First-principles data

With PBEsol on HSE06 geometries, we obtain for Y on Hf's site in HfO2 (Pca21) (charge +1, spin 1, about C1 symmetry, nucleus: Hf with 7 O at 2.05 to 2.21 Å, 4.2 Å from the atom with the most spin) (remark: a lower, rearranged state exists; the defect's images may have set the spin's place; the electron may be partly the host's own) a net spin on the atom (in its Voronoi cell) of -0.012 electrons.
Calculations on interstitial Rh in 4H-SiC (P63mc) (4H polytype, charge +1, spin 1, about C3v symmetry, nucleus: Rh with 6 Si at 2.17 to 2.58 Å and 6 C at 2.18 to 2.33 Å, part of the defect and with the most spin) with r²SCAN on HSE06 geometries (remark: the ground state is unsure) yield a net spin on the atom (in its Voronoi cell) of 1.045 electrons.
With r²SCAN on HSE06 geometries, we obtain for a Ni substitutional on Mg (Ni$_\text{Mg}$) in magnesium oxide (charge +1, spin 1/2, about D4h symmetry, nucleus: Ni with 6 O at 1.94 to 2.13 Å, part of the defect and with the most spin) a net spin on the atom (in its Voronoi cell) of 0.889 electrons.
With DD-PBE0 on HSE06 geometries, we obtain for a Ga substitutional on P (Ga$_\text{P}$) in indium phosphide (charge -1, spin 1/2, about C1 symmetry, nucleus: In with 1 Ga at 2.53 Å and 3 P at 2.57 to 2.61 Å, 2.53 Å from the atom with the most spin) a net spin on the atom (in its Voronoi cell) of 0.026 electrons.
With HSE, we obtain for a Ge–Hf defect pair (Ge$_\text{Al}$–Hf$_\text{Al}$) in aluminum nitride (charge +1, spin 1/2, about C1 symmetry, nucleus: Hf with 4 N at 2.02 to 2.08 Å, part of the defect, 2.89 Å from the atom with the most spin) (remark: this charge is never the stable one) a net spin on the atom (in its Voronoi cell) of 0.191 electrons, a net s spin on the atom (in its PAW sphere) of 0.002 electrons, a net p spin on the atom (in its PAW sphere) of 0.011 electrons and a net d spin on the atom (in its PAW sphere) of 0.093 electrons.
Calculations on an Al–Cl defect pair (Al$_\text{Zr}$–Cl$_\text{O}$) in m-zirconia (charge -1, spin 1/2, on the O site with 3 Zr at a mean 2.09 Å, about C1 symmetry, nucleus: Zr with 7 O at 2.07 to 2.27 Å, 3.19 Å from the atom with the most spin) with r²SCAN on HSE06 geometries yield a net spin on the atom (in its Voronoi cell) of 0.170 electrons.
Calculations on a Te–F defect pair (Te$_\text{Si}$–F$_\text{i}$) in silicon (charge 0, spin 1/2, about C3v symmetry, nucleus: Si with 4 Si at 2.35 to 2.36 Å, 5.78 Å from the atom with the most spin, mean of 3 alike) with DD-PBE0 on HSE06 geometries (remark: the cell is far too small for this state; sensitive to the k-mesh) yield a net spin on the atom (in its Voronoi cell) of 0.004 electrons.
Calculations on a N–N defect pair (N$_\text{O}$–N$_\text{O}$) in hexagonal lanthanum oxide (P-3m1) (charge -1, spin 1/2, on the O site with 6 La at a mean 2.73 Å and the O site with 4 La at a mean 2.39 Å, about Cs symmetry, nucleus: La with 6 O at 2.35 to 2.74 Å and 1 N at 2.74 Å, 2.74 Å from the atom with the most spin, mean of 2 alike) with DD-PBE0 on HSE06 geometries (remark: this charge is never the stable one) yield a net spin on the atom (in its Voronoi cell) of 0.012 electrons.
With DD-PBE0 on HSE06 geometries, we obtain for N on As's site next to Se on As's site in zinc-blende GaAs (F-43m) (charge 0, spin 1/2, about Cs symmetry, nucleus: Ga with 1 N at 2.07 Å and 3 As at 2.49 to 2.50 Å, 3.29 Å from the atom with the most spin) (remark: this charge is never the stable one; the cell is far too small for this state) a net spin on the atom (in its Voronoi cell) of 0.028 electrons.
Calculations on Cr on Ti's site in anatase TiO2 (I41/amd) (charge -1, spin 3/2, about D2d symmetry, nucleus: Cr with 6 O at 1.97 to 1.98 Å, part of the defect and with the most spin) with DD-PBE0 on HSE06 geometries yield a net spin on the atom (in its Voronoi cell) of 2.764 electrons.
With PBEsol on HSE06 geometries, we obtain for a F–La defect pair (F$_\text{O}$–La$_\text{Al}$) in alpha-alumina (R-3c) (charge 0, spin 1/2, about C1 symmetry, nucleus: Al with 5 O at 1.78 to 2.07 Å, 2.79 Å from the atom with the most spin) (remark: this charge is never the stable one) a net spin on the atom (in its Voronoi cell) of 0.049 electrons.
Calculations on a W–vacancy defect pair (W$_\text{Hf}$–V$_\text{O}$) in HZO (Pc) (polar orthorhombic phase, Hf and Zr in alternate (001) planes, charge +3, spin 1/2, on the O site with 2 Hf and 2 Zr at a mean 2.19 Å, about C1 symmetry, nucleus: W with 6 O at 1.81 to 2.13 Å, part of the defect and with the most spin) with HSE yield a net spin on the atom (in its Voronoi cell) of 0.735 electrons, a net s spin on the atom (in its PAW sphere) of 0.048 electrons, a net p spin on the atom (in its PAW sphere) of 0.003 electrons, a net d spin on the atom (in its PAW sphere) of 0.716 electrons and a net f spin on the atom (in its PAW sphere) of 0.001 electrons.
Calculations on technetium replacing gallium in zinc-blende gallium phosphide (charge -1, spin 1/2, about C3v symmetry, nucleus: P with 1 Tc at 2.33 Å and 3 Ga at 2.34 Å, 2.33 Å from the atom with the most spin) with DD-PBE0 on HSE06 geometries yield a net spin on the atom (in its Voronoi cell) of 0.075 electrons.
With DD-PBE0 on HSE06 geometries, we obtain for a Mo substitutional on Ga (Mo$_\text{Ga}$) in β-gallium oxide (charge +2, spin 1/2, on the Ga site with 6 O at a mean 2.00 Å, about Cs symmetry, nucleus: Mo with 6 O at 1.90 to 2.09 Å, part of the defect and with the most spin) a net spin on the atom (in its Voronoi cell) of 0.818 electrons.
Calculations on a Ca–Fe defect pair (Ca$_\text{Ga}$–Fe$_\text{Ga}$) in gallium nitride (charge 0, spin 2, about Cs symmetry, nucleus: Ga with 4 N at 1.92 to 1.96 Å, 3.25 Å from the atom with the most spin, mean of 2 alike) with HSE yield a net spin on the atom (in its Voronoi cell) of 0.017 electrons, a net s spin on the atom (in its PAW sphere) of 0.004 electrons, a net p spin on the atom (in its PAW sphere) of 0.015 electrons and a net d spin on the atom (in its PAW sphere) of 0.001 electrons.
With PBEsol on HSE06 geometries, we obtain for a F–P defect pair (F$_\text{O}$–P$_\text{Si}$) in zirconium silicate (I4$_1$/amd) (charge +1, spin 1/2, about Cs symmetry, nucleus: Si with 4 O at 1.63 to 1.65 Å, 2.72 Å from the atom with the most spin) (remark: this charge is never the stable one) a net spin on the atom (in its Voronoi cell) of 0.023 electrons.